compound, space group, functional, remark, mixing enthalpy with respect to P4/nmm Ta2Se and P4/nmm Ta2S [meV/atom]
ordered Ta2Se0.25S0.75, I4mm, MACE-MPA-0 (machine-learned potential), doubtful: it includes the strain energy of another functional's geometry, 10.21